Computed values

We ran hybrid DFT (HSE06) on PbRbSbBr5Cl (P1) (remark: doubtful: the cells may differ in a second way, such as a distortion that only some of them made, so their differences needn't come from the stated change) and found that its mean interatomic distance between chlorine and its 2 nearest neighbouring atoms is 2.834 Å and its mean interatomic distance between bromine and its 2 nearest neighbouring atoms is 2.945 Å.